DFT results

Compound, Space group, Case, Theory, Substitution energy E_sub [eV]
rhombohedral MgCN₂, #166, "sodium-on-magnesium substitution (Na_Mg), 1 in 16", PBEsol, 2.82